We ran PBE+U on tetragonal Ba2LaCr3O8 (P4/mmm) and found that its lattice constant a is 4.013 Å and its lattice constant c is 11.93 Å.
When orthorhombic Au2InBi (Pmmm) is calculated with PET-OMat-S (machine-learned potential) (remark: without LO-TO splitting), the highest zone-center phonon is 111 cm⁻¹.
When TiAl3-type VPt3 (+0.75% equibiaxial strain in (100)) is calculated with PBEsol+DMFT, the largest lasting moment of a d shell in the paramagnet is 0.677 μB, the largest instantaneous moment of a d shell is 1.984 μB and the mass enhancement of the quasiparticles is 1.421.
We ran DFT (PBEsol) on WPd8 (I4/mmm) (on the lattice of WRu8) and found that its bulk modulus is 311 GPa.
We ran SevenNet-l3i5 (machine-learned potential) on monoclinic Ti8MnWCo2 (C2/m) (under +1.5% shear between [100] and [010]) and found that its energy relative to the unstrained cell is 0.458 meV/atom and its shear stress is 0.659 GPa.
We ran DFT (r2SCAN) on tetragonal FeCoGa (I4mm) (remark: doubtful) and found that its elastic constant C44 is 97.98 GPa, its orbital moment of the most magnetic element is 0.059 μB, its Poisson's ratio (Hill average) is 0.307, its longitudinal speed of sound in a polycrystal is 5.364 km/s, its transverse speed of sound in a polycrystal is 2.832 km/s and its elastic Debye temperature is 409.9 K.
When orthorhombic MnIrNiAl (Pmmm) is calculated with DFT (PBEsol), the magnetic moment is 1.1 μB per atom.
When orthorhombic Pb3O4 (Pbam) (+0.5% equibiaxial strain in (001)) is calculated with hybrid DFT (HSE06), the longest distance from Pb to its first shell of neighbours is 3.226 Å and the strain normal to the (001) plane is -0.136 %.